{"formula": "monoclinic Mg2NiBr6", "sg": "C2/m", "xc": "r2SCAN+U+rVV10 shifted to the HSE06 gap", "photon energy at which the direct absorption coefficient reaches 1 μm⁻¹ [eV]": 3.87, "theoretical offset of the absorption onset above the band gap [eV]": 0.20, "photon energy at which the direct absorption coefficient reaches 10 μm⁻¹ [eV]": 4.19, "direct-transition absorption coefficient α(589 nm) [per μm]": 0.00, "ideal solar conversion efficiency of a 0.5 micron thick PV cell without phonon-assisted absorption [%]": 0.2}
{"formula": "Rb3Ho(BO3)2", "sg": "P-3m1", "xc": "r2SCAN meta-GGA", "remark": "4f levels left out", "theoretical Eg (direct) [eV]": 3.30}